DFT results

compound, symmetry, functional, theoretical smallest direct gap [eV]
GaN2Y, No. 156, HSE06, 2.108